Calculated properties

We ran r2SCAN+rVV10 on Li2TlInTe4 in I-4 and found that its Tl 6s orbital occupancy per atom is 1.3, its DOS-weighted average of E − E_VBM over occupied Tl 6s states is -6.27 eV, its Tl 6p orbital occupancy per atom is 1.6, its In 5s orbital occupancy per atom is 1.1, its DOS-weighted average of E − E_VBM over occupied In 5s states is -5.60 eV and its In 5p orbital occupancy per atom is 1.7. When Na2NbReO6 in P2_1/c is calculated with DFT-r2SCAN, the mean atomic volume is 11.5 Å³/atom. When ScRhAl in Imma is calculated with DFT-r2SCAN, the mean atomic volume is 16.5 Å³/atom. We ran DFT-r2SCAN on ScTi2Pd9 in P4/mmm and found that its average atomic basin volume of scandium from Bader analysis is 9.9 Å^3, its average atomic basin volume of titanium from Bader analysis is 9.6 Å^3 and its average atomic basin volume of palladium from Bader analysis is 16.8 Å^3. When Zr4GeC2 in Cmcm is calculated with DFT-r2SCAN, the imaginary part of the interband dielectric function at 3 eV is 15 and the imaginary part of the interband dielectric function at 5 eV is 8.6. When LaRh2Sb in R-3m is calculated with DFT-r2SCAN, the mean atomic volume is 21.7 Å³/atom. When Gd3OSF5 in Pm is calculated with DFT-HSE06, the theoretical bandgap energy is 4.69 eV. When Ca2ScNpN4 in P2/m is calculated with DFT-HSE06, the theoretical bandgap energy is 1.69 eV. When PtSn in Pnma is calculated with DFT-r2SCAN, the minimum Pt–Sn interatomic distance is 2.67 Å. We ran DFT-r2SCAN on La3Ru3Ga in Cmcm and found that its Ga 4s orbital occupancy per atom is 1.1, its E_F-referenced center of mass of the occupied Ga 4s partial DOS is -6.84 eV, its Ga 4p orbital occupancy per atom is 2.0 and its E_F-referenced center of mass of the occupied Ga 4p partial DOS is -2.60 eV. When BaCd(SO4)2 in C2/m is calculated with DFT-r2SCAN, the electron m* (∥ b) is 0.52 mₑ, the effective mass m_n* for electrons 2° away from [10−1] is 0.63 mₑ and the conduction-band effective mass along the [101] axis is 0.67 mₑ. When Y2MgZrO6 in P2_1/c is calculated with r2SCAN shifted to the HSE06 gap, the lowest photon energy with direct absorption coefficient α_dir ≥ 1 μm⁻¹ is 6.40 eV, the theoretical offset of the absorption onset above the band gap is 0.28 eV, the lowest photon energy with direct absorption coefficient α_dir ≥ 10 μm⁻¹ is 6.63 eV, the direct optical absorption coefficient α at λ = 589 nm is 0.00 per μm and the ideal PCE at 0.5 μm absorber thickness (direct transitions only) is 0.0 %.